{"compound": "monoclinic Se4 Te1 Zr1", "space_group": "No. 12", "system": "ultrathin sheet, 2 ML", "method": "rVV10", "cleavage energy [J/m2]": 0.41}
{"compound": "WMo11", "space_group": "Immm", "system": "neutral Mo vacancy (site 3 of 5), 24-atom cell", "method": "hybrid DFT (HSE06)", "N(E) within ~0.4 eV of E_F [states/eV per atom]": 0.529}
{"compound": "trigonal Ba3 O9 Sn2 Ti1", "space_group": "No. 164", "system": "tin-site gallium, 1 in every 4 substituted", "method": "MACE-MPA-0+D3(BJ) (machine-learned potential)", "substitution energy [eV]": 1.02}
{"compound": "monoclinic Cd1 Cl6 V2", "space_group": "No. 12", "system": "ultrathin sheet, 1-layer", "method": "HISS", "remark": "not the ground state", "maximum local spin moment [μ_B]": 2.666}
{"compound": "hexagonal Fe3 Si1 Zr2", "space_group": "No. 194", "system": "zirconium-site hafnium, x_Hf = 25%", "method": "DFT-PBEsol", "N(E) within ~0.4 eV of E_F [states/eV per atom]": 0.688, "degree of spin polarisation around E_F [%]": -13.47, "net spin magnetisation per cell [μ_B]": 7.662, "maximum local spin moment [μ_B]": 1.541}
{"compound": "tetragonal Si2 Ta1 Zr2", "space_group": "No. 127", "method": "TM", "N(E) within ~0.2 eV of E_F [states/eV per atom]": 0.413}
{"compound": "Ga6S6Te2Se", "space_group": "C2/m", "method": "rev-vdW-DF2", "N(E) within ~0.4 eV of E_F [states/eV per atom]": 0.254}
{"compound": "Mg5Pd6Sn", "space_group": "P2/m", "system": "Zn substituting for Pd (next to 7 Mg, 6 Pd and 1 Sn), 1 in 12", "method": "optB86b-vdW", "N(E) within ~0.4 eV of E_F [states/eV per atom]": 0.357}
{"compound": "trigonal Mg1 S3 Se1 Zn3 (11-20)", "space_group": "No. 156", "system": "3.9 Å slab", "method": "MS1", "electron affinity [eV]": 2.88}
{"compound": "triclinic O2 Si1", "space_group": "No. 1", "system": "neutral boron interstitial, 24-atom supercell, Si-rich conditions", "method": "hybrid DFT (HSE06)", "remark": "doubtful: it includes the strain energy of another functional's geometry", "energy of formation [eV]": 3.67}
{"compound": "triclinic Mo13 Ta2", "space_group": "No. 2", "system": "neutral vacant molybdenum site (site 4 of 7), 30-atom supercell, Mo-rich conditions", "method": "r2SCAN+rVV10", "remark": "doubtful: it includes the strain energy of another functional's geometry", "energy of formation [eV]": 3.83}
{"compound": "trigonal Mo3 S7 Se1 Ta1", "space_group": "No. 156", "method": "optB86b-vdW", "N(E) within ~0.4 eV of E_F [states/eV per atom]": 0.197}
{"compound": "monoclinic Ga1 In3 S2 Se2", "space_group": "No. 6", "method": "r2SCAN+D3(BJ)", "mean atomic volume [A^3/atom]": 26.7}
{"compound": "cubic Ir1 Ni1 Y2", "space_group": "No. 225", "method": "MACE-MPA-0 (machine-learned potential)", "mean atomic volume [A^3/atom]": 20.1}
{"compound": "rhombohedral Cr1 Fr1 Se2", "space_group": "No. 160", "method": "hybrid DFT (HSE06)", "electron effective mass [mₑ]": 0.39}
{"compound": "Au3Sn2Ge2", "space_group": "C2/m", "method": "PET-OMat-S (machine-learned potential)", "B_0 [GPa]": 60}